TlAcUO6 (P-31c)
functional: r2SCAN
electric field gradient V<sub>zz</sub> at Tl: 10.2 ×10²¹ V/m²
asymmetry parameter of the electric field gradient at Tl: 0.00
electric field gradient V<sub>zz</sub> at Ac: -10.3 ×10²¹ V/m²
asymmetry parameter of the electric field gradient at Ac: 0.00
electric field gradient V<sub>zz</sub> at U: 2.95 ×10²¹ V/m²
asymmetry parameter of the electric field gradient at U: 0.00

Pt1 Sn1 Zr1 (P6<sub>3</sub>mc)
functional: r2SCAN
electric field gradient V<sub>zz</sub> at Zr: 1.00 ×10²¹ V/m²
asymmetry parameter of the electric field gradient at Zr: 0.00
Zr quadrupolar coupling constant C<sub>Q</sub> (absolute value): 4.27 MHz
highest-frequency Zr NQR line: 1.28 MHz
electric field gradient V<sub>zz</sub> at Sn: 9.95 ×10²¹ V/m²
asymmetry parameter of the electric field gradient at Sn: 0.00

Ti2NbP (Cmcm)
functional: r2SCAN
electric field gradient V<sub>zz</sub> at Ti: -1.37 ×10²¹ V/m²
asymmetry parameter of the electric field gradient at Ti: 0.87
Ti quadrupolar coupling constant C<sub>Q</sub> (absolute value): 8.18 MHz
highest-frequency Ti NQR line: 1.61 MHz
electric field gradient V<sub>zz</sub> at Nb: -5.50 ×10²¹ V/m²
asymmetry parameter of the electric field gradient at Nb: 0.16

Dy2ZnS4 (Pnma)
functional: r2SCAN
electric field gradient V<sub>zz</sub> at Zn: -1.50 ×10²¹ V/m²
asymmetry parameter of the electric field gradient at Zn: 0.76
Zn quadrupolar coupling constant C<sub>Q</sub> (absolute value): 4.42 MHz
highest-frequency Zn NQR line: 1.22 MHz